Calculated properties

Formula	Symmetry	System	Theory	Result
TaCr₂Mn	No. 216	-	MACE-MPA-0 (machine-learned potential)	bulk elastic modulus 210 GPa
Ca₄BiTe₂Br	No. 139	at 1 GPa	HSE	lowest ω_opt(Γ) (< 0 if imaginary) 50.86 cm-1